PBEsol predicts that the Ti-Ru-Zn-Cd compound Ti6Ru2Zn3Cd [#107] has a density of electronic states g(E) within roughly 0.4 eV on either side of the Fermi level of 0.702 states/eV per atom, a G_H of 66.81 GPa, a VRH-averaged elastic modulus E of 174.2 GPa, a max. Γ phonon freq. (computed cell) of 305.9 cm^-1, an alloy formation enthalpy from the P4/mmm parent compounds Ti3RuZn2 and Ti3RuCd2 of 16.08 meV/atom and a Poisson's ratio (Voigt–Reuss–Hill average) of 0.303. r²SCAN gives ZrSi2C3 [Pmm2] a formation energy of -0.12 eV/atom. r2SCAN+D3(BJ) predicts that LiBrF2 [P63/mmc] (remark: doubtful) has an ε(0) of 23.9. r2SCAN+D3(BJ)+SOC gives the Ta-Nb-Hg-In compound TaNb2Hg6In3 [#65] a formation energy of 0.18 eV/atom. rVV10 gives SnSi2Ge3 [#8] (-2% (001) biaxial strain) a V/N of 24.4 Å3/atom. MS-B86bl predicts that Ti2HfN3 [Immm] has a V/N of 10.3 Å3/atom. PET-OMat-S (machine-learned potential) gives the platinum iridium silicide Pt5IrSi3 [#38] (remark: without LO-TO splitting) an ω_max(Γ) of 407 cm^-1. rVV10 predicts that ZrPt2S5Se [#8] has a G_H of 17.21 GPa, a VRH-averaged elastic modulus E of 44.95 GPa and a Poisson's ratio (Voigt–Reuss–Hill average) of 0.306. HSE06 predicts that B20 PtAl [P213] (+1.2% uniaxial strain along [111]) has a density of electronic states g(E) within roughly 0.2 eV on either side of the Fermi level of 0.155 states/eV per atom, an energy difference ΔE with respect to the unstrained lattice of 1.398 meV/atom and a uniaxial stress σ (positive in tension) of 2.615 GPa. HSE06 predicts that antifluorite dimagnesium carbide (+0.75% (110) biaxial strain) has a computed lowest direct bandgap of 2.194 eV. DD-PBE0 predicts that BeZn3S2Se2 [#38] has a computed lowest direct bandgap of 3.307 eV. r²SCAN predicts that the barium lead sulfide BaPb2S3 [#164] (remark: doubtful) has a hole effective mass (harmonic mean over directions) of 0.333 mₑ. r²SCAN predicts that WCo3Al2 [P4/mmm] has a V/N of 11.7 Å3/atom. HSE06 predicts that Cd3Mg2STe4 [#160] has a computed band gap E_g of 1.31 eV. r²SCAN gives Sr2Bi3 [C2/m] a density of electronic states g(E) within roughly 0.4 eV on either side of the Fermi level of 0.393 states/eV per atom and a max. Γ phonon freq. (computed cell) of 124.6 cm^-1. PET-OMAD-S (machine-learned potential) predicts that InGa6As5Sb2 [#44] has a lowest optical-branch frequency at the BZ center (negative for an imaginary mode) of 34.07 cm^-1. PBEsol predicts that MoNb2CN2 [#139] has a V/N of 10.4 Å3/atom. r²SCAN gives Ge3Sn [#164] a density of 5.412 g cm⁻³, an average distance from each atom to its closest neighbor of 2.502 Å, an a of 4.171 Å, a unit-cell parameter c of 13.71 Å and an avg. NN distance at the Sn site (4 neighbors) of 2.654 Å. r2SCANh gives Ac2Lu2Te5S [Cm] a computed band gap E_g of 0.88 eV. PBEsol predicts that the sodium lithium iodide Na4LiI5 [#166] has an elastic modulus C13 of 12.88 GPa, an elastic modulus C33 of 29.37 GPa, an elastic modulus C44 of 12.20 GPa, a Poisson's ratio (Voigt–Reuss–Hill average) of 0.273, a polycrystalline longitudinal elastic wave velocity v_l of 2.823 km/s and a polycrystalline shear wave velocity of 1.577 km/s. PBEsol gives the barium strontium manganese oxide Ba2SrMn2O8 [#166] (+1.5% (0001) biaxial strain) (remark: without LO-TO splitting) an ω_max(Γ) of 861 cm^-1. PBEsol gives NaLiMg2I6 [Cm] a lowest optical-branch frequency at the BZ center (negative for an imaginary mode) of 20.78 cm^-1, an average ε_∞ of 3.699 and a directionally averaged long-wavelength refractive index of 1.923. BEEF-vdW predicts that the Ti-Pt-Sn compound Ti6PtSn2 [#189] has a V/N of 18.3 Å3/atom. In the lab, MgSeO4 (phase not stated) shows a formation enthalpy of -968.04 kJ/mol (298 K). MS0 predicts that magnesium selenate (MgSeO4) [#82] has a formation energy of -1.53 eV/atom. LDA gives the Nb-Ru-Ir-Co compound NbRuIrCo [#47] (pressure: 6 GPa) a density of electronic states g(E) within roughly 0.2 eV on either side of the Fermi level of 0.807 states/eV per atom and a mean Fermi velocity ⟨v_F⟩ of 4.337 10⁵ m/s. optB88-vdW gives ScPtZn2 [Fm-3m] a density of electronic states g(E) within roughly 0.2 eV on either side of the Fermi level of 0.363 states/eV per atom and a mean Fermi velocity ⟨v_F⟩ of 6.405 10⁵ m/s. PBEsol predicts that the scandium tantalum carbide Sc2TaC2 [#15] has a V/N of 14.2 Å3/atom. r²SCAN predicts that GaAlSb2 [Pmn21] has a lowest optical-branch frequency at the BZ center (negative for an imaginary mode) of 46.02 cm^-1, a Tr(κ_L)/3 at 300 K of 36.25 W/m-K and a lattice thermal conductivity (κ_xx + κ_yy + κ_zz)/3 at 300 K with one isotope per element of 36.96 W/m-K. HSE06 gives the Nb-Rh-Al compound NbRhAl2 [#123] a lowest optical-branch frequency at the BZ center (negative for an imaginary mode) of 145.0 cm^-1. r²SCAN gives the La-Y-Nb-Ru compound LaYNb4Ru6 [#139] a V/N of 17.6 Å3/atom. LDA gives the calcium magnesium thallium chloride CaMgTl2Cl6 [#148] a V/N of 24.8 Å3/atom. PBEsol gives Mg2InSbN4 [Pmn21] a m_e* of 0.14 mₑ.